Simulation summary

| Formula | Case | Theory | Remark | Result |
|---|---|---|---|---|
| hydroxyl-covered (0001) face of alpha-Al$_{2}$O$_{3}$ with 15.3 bridged OH groups/nm² | band of the O-H stretch of weakly hydrogen-bonded OH bonded to two Al and Hf (2 modes per cell) at the reacting site before the step O-H* + (O)2HfCl2* → (O)3HfCl* + HCl (earlier: HfCl4 binds at O-H and loses Cl as HCl, then the grafted group loses Cl as HCl to another O-H), 1.4 nm² cell | GGA-PBEsol | not checked against measurements | per-cell infrared absorption intensity for light polarized normal to the surface 51 km/mol |
| β-Si$_{3}$N$_{4}$(0001) covered with NH$_{2}$ (6.0 nm⁻²) and NH (6.0 nm⁻²) | band of the free N-H stretch of hydrogen-bonded NH2 bonded to Si (the higher in wavenumber of 2 such; one mode per cell) at the reacting site after the step N-HfCl(NH2)2* + NH3 → N-Hf(NH2)3* + HCl (earlier: HfCl4 binds at N-H and loses Cl as HCl, then NH3 replaces the grafted group's Cl with NH2, releasing HCl (twice)), 1.5 nm² cell | rev-vdW-DF2 | not checked against measurements; the product may have lower forms | per-cell infrared absorption intensity for light polarized normal to the surface 0.8 km/mol |
| low-cristobalite SiO$_{2}$(101) (single-silanol coverage: 4.9 nm⁻²) | band of the O-H stretch of weakly hydrogen-bonded OH bonded to Si (the higher in wavenumber of 2 such; 2 modes per cell) at the reacting site before the step O-SiMe3* + AlCl3 → O-AlCl2* + SiMe3Cl (earlier: SiMe3(NMe2) binds at O-H and loses NMe2 as HNMe2), 1.6 nm² cell | GGA-PBEsol | not checked against measurements; rough, from few k-points | infrared band strength per cell, summed over the two in-plane axes 920 km/mol |
| bare silicon (001) surface with a 2×1 reconstruction | band of the Si-P stretch of PH2 bonded to Si (mixed with the motion of the slab's own bonds; one mode per cell) at the reacting site after the step PH3(g) → PH2* + H* (at the two atoms of one dimer (bare Si and bare Si)), 2.4 nm² cell | r2SCAN+rVV10 | not checked against measurements; the product may have lower forms | per-cell infrared absorption intensity for light polarized normal to the surface 2.4 km/mol |
| amorphous InGaZnO$_{4}$ with 6.9 OH/nm² | band of the O-H stretch of weakly hydrogen-bonded OH bonded to Ga (one mode per cell) at the reacting site before the step O-H* + SiMe3(NMe2) → O-SiMe3* + HNMe2, 1.2 nm² cell | GGA-PBEsol | not checked against measurements; one small patch, and a learned potential made the glass; rough, from few k-points | infrared band strength per cell, summed over the two in-plane axes 410 km/mol |
| bare Ir(111) | band of the Ir-C stretch of CH2 bonded to C and Ir (2 modes per cell) at the reacting site after the step ZnEt* → Zn* + Et* (earlier: ZnEt2 dissociates at its bond to Et), 1.0 nm² cell | GGA-PBEsol | not checked against measurements; the product may have lower forms | per-cell infrared absorption intensity for light polarized normal to the surface 0.1 km/mol |
| Si$_{0.5}$Ge$_{0.5}$(100)-(2×1) with the single dangling bond of every dimer atom passivated by H | band of the antisymmetric Si-C stretch of CH3 bonded to Si (mixed with the rock of CH3 bonded to Si; 2 modes per cell) at the reacting site after the step Si-H* + SiMe3(NMe2) → Si-SiMe3* + HNMe2, 1.2 nm² cell | GGA-PBEsol | not checked against measurements; one random arrangement of the alloy; the product may have lower forms | per-cell infrared absorption intensity for light polarized normal to the surface 0.1 km/mol |
| Ru(0001) (clean) | band of the symmetric C-H stretch of CH3 bonded to O (one mode per cell) at the reacting site before the step OMe* + H* → MeOH (earlier: MeOH dissociates at a bond to H), 1.0 nm² cell | GGA-PBEsol | not checked against measurements | per-cell infrared absorption intensity for light polarized normal to the surface 18 km/mol |